DFT results

| Crystal | Symmetry | Method | Result |
|---|---|---|---|
| Th2CN | R-3m | r2SCAN | net magnetization 0.00 μ_B/atom |
| HgTi2Si2N5 | P-6m2 | r2SCAN+rVV10 | ΔE_f -1.31 eV per atom |
| CaMgSi2N4 | I-4 | r2SCAN | theoretical density 3.25 g/cm^3; energy relative to competing phases 73 meV per atom; cohesion energy 5.36 eV per atom |
| YIn2Te | P4/mmm | r2SCAN+rVV10, from the optical spectrum | intraband plasma frequency 5.64 eV |
| LiZn4AsSe3 | P63mc | HSE06+D3 | ΔE_f -0.71 eV per atom |
| YPt3H | P63/mmc | PBEsol | ΔE_f -0.82 eV per atom |
| Nb9C8 | P-31m | PBEsol | net magnetization 0.00 μ_B/atom |
| CsGeIBr2 | P31 | r2SCAN+rVV10 | mean effective mass m* of the heavier charge carrier 0.30 m_0 |
| Pd3W4Se4S10 | C2 | optB86b-vdW | theoretical density 6.61 g/cm^3; energy relative to competing phases 44 meV per atom |
| MoO3·H2O | C2 | PBEsol | volume per atom 10.7 Å³ per atom |
| AgBi(CO3)2 | R-3 | HSE06 with spin-orbit coupling | difference between the direct and fundamental band gaps (HSE06+SOC) 0.00 eV; E_g(HSE06) − E_g(HSE06+SOC) 0.69 eV |
| ScAl(BO3)2 | R-3 | r2SCAN | strongest IR peak position (770–1250 cm⁻¹) 1243 cm⁻¹; IR intensity ratio I_max(770–1250 cm⁻¹)/I_total(full spectrum) 49 %; integrated intensity of the strongest infrared band in the 770–1250 cm⁻¹ region 4898 km/mol per formula unit; total IR intensity per unit volume between 770 and 1250 cm⁻¹ 54.96 km/mol per Å³ |